Simulation summary

polar orthorhombic (Pca21) HfO₂ with Lu on 6.25% of the cation sites and compensating vacancies on 1.56% of the O sites, (111) film, +2% epitaxial strain, one Hf₃₀Lu₂O₆₃ SQS supercell by r2SCAN+rVV10 → mean Bader charge of Lu 2.21 e, mean Bader charge of Hf 2.73 e, mean Bader charge of O -1.37 e
polar orthorhombic (Pca21) Hf₀.₅Zr₀.₅O₂ with Lu on 6.25% of the cation sites and compensating vacancies on 1.56% of the O sites, in-plane cell vectors of the polar phase's (001) plane scaled by 0% biaxial strain, own orientation of lowest energy, one special quasi-random Hf₁₅Zr₁₅Lu₂O₆₃ cell by r2SCAN+rVV10 → mean Bader charge of Lu 2.21 e, mean Bader charge of Hf 2.73 e, mean Bader charge of Zr 2.69 e, mean Bader charge of O -1.36 e